We ran r2SCAN on an O atom (of a hydroxyl; neighbours Zn at 1.94 Å (which has 4 O), Zn at 2.13 Å (3 O), In at 2.17 Å (6 O); H at 0.972 Å; 0.97 Å from the defect) at interstitial H (charge -1; as a hydroxyl; nearest metals Zn at 2.4 Å, In at 2.5 Å, Zn at 2.5 Å, Zn at 2.9 Å and Ga at 3.1 Å) in amorphous InGaZnO4 of low density (4.75 g/cm³) (remark: such values missed their lab check; a learned potential made the glass; metals trap two of the electrons, and in HSE06 such forms are almost never as stable as charge +1) and found that its quadrupole coupling C_Q of ¹⁷O is -6.11 MHz and its field-gradient asymmetry η is 0.47.